Crystal, Symmetry, System, Method, Remark, Result
Ni₂Ge₃O₈, C2/m, "(100) surface plane, slab thickness = 9.4 Å", r2SCAN meta-GGA, -, electron affinity 3.74 eV
Pd₈Sn₃, C2/m, -, HSE06 hybrid DFT, -, formation energy per atom -0.66 eV per atom
Cu2CrS4, P-42m, "sheet, 1 layer", rVV10, -, formation energy per atom -0.39 eV per atom
La₆CO₅, C2/m, "neutral point defect Va_La (site 2 of 2), 36-atom simulation cell", DFT (PBEsol), -, "near-Fermi-level density of states (DOS, window half-width ≈ 0.4 eV) 0.338 states/eV per atom"
HfZrO₄, I4₁/amd, "(110) surface plane, slab thickness = 5.3 Å", r2SCAN meta-GGA, -, specific surface energy 1.89 J/m^2
Au₆AgIn₂, -, "(100)-oriented slab, thickness ~9 Å, Cu replacing the outermost In atoms", HSE06 hybrid DFT, -, vacuum work function 4.68 eV
Ti₂CoCu₂, I4/mmm, -, DFT (PBEsol), -, volume per atom 12.8 Å3/atom
TaMo₂, I4/mmm, "neutral point defect Ta_Mo, Ta-rich limit, 27-atom supercell", vdW-DF-cx, doubtful: it includes the strain energy of another functional's geometry, ΔE_f -0.21 eV
Zr₂Sn₃S₃Se₇, Cm, -, DFT-LDA, -, "near-Fermi-level density of states (DOS, window half-width ≈ 0.4 eV) 0.257 states/eV per atom"
Cd2Hg3S3Se2, Imm2, "neutral Se vacancy (site 1 of 2), 30-atom cell, from the pure elements", r2SCAN meta-GGA, -, ΔE_f 1.93 eV
LaZnAl, C2/m, "(110) surface plane, slab thickness = 15.8 Å", DFT (PBEsol), -, "near-Fermi-level density of states (DOS, window half-width ≈ 0.2 eV) 0.653 states/eV per atom"
Mg9LaY2, R-3m, -, DFT (PBEsol), -, "near-Fermi-level density of states (DOS, window half-width ≈ 0.4 eV) 0.902 states/eV per atom"
CaTaNO₂, I4/mcm, -, HSEsol, -, electron effective mass m* 0.35 m_0
Na₂O, P3̄m1, -, B3PW91, -, calculated band gap E_g 2.03 eV
Ta₅MoN₆, P6̄, "neutral point defect Va_Ta (site 1 of 4), 36-atom simulation cell", r2SCAN meta-GGA, -, average outward displacement of the defect's nearest neighbors 0.022 Å; largest displacement of a host atom 0.050 Å
InAl₂As₃, Cc, "(010) surface plane, slab thickness = 18.5 Å", HSE03, -, electron affinity 3.97 eV
PtSe₂, R3̄m, "2D slab, 3 layers thick", HSEsol, doubtful: this k-mesh is coarse for a metal, VBM depth below vacuum 5.67 eV
In3SeF7, -, sheet, r2SCAN meta-GGA, doubtful, electron affinity 4.27 eV
MgZn₃S₂Te₂, Pmm2, -, HSE06 hybrid DFT, -, length of lattice vector a 4.134 Å; b lattice parameter 4.167 Å; lattice parameter c 11.61 Å; ρ 4.480 g/cm3; ⟨d_NN⟩ 2.495 Å; average bond length from S to its 4 closest atoms 2.426 Å
Ba₂AuP, R3̄m, "(112̄0) surface plane, slab thickness = 13.9 Å", HSE06 hybrid DFT, -, ⟨d_NN⟩ 3.164 Å; z_max − z_min of the slab's atomic positions 11.54 Å; separation of the closest pair of atoms 3.029 Å
Bi₄SeTe₅, Imm2, -, r2SCAN meta-GGA, -, "near-Fermi-level density of states (DOS, window half-width ≈ 0.4 eV) 0.577 states/eV per atom"
FeNi₆, R3̄, -, MACE-MPA-0 (machine-learned potential), -, formation energy per atom -0.04 eV per atom
In₄NP₃, -, "(112̄0)-oriented slab, ca. 10 Å thick", HISS, -, calculated band gap E_g 1.61 eV
Sr3NiAg, C2/m, "(010) surface, 8.2 Å film", WC, "doubtful: the cells may differ in a second way, such as a distortion that only some of them made, so their differences needn't come from the stated change", vacuum work function 1.02 eV